First-principles data

formula & functional & remark & energy change of the surface reaction, each species adsorbed on its own [eV] \\
\hline
the reaction CH3CH2CH2C* → CH2CH2CH2C* + H* on Ru(0001) & RPBE//rev-vdW-DF2 & not checked against measurements & 0.10 \\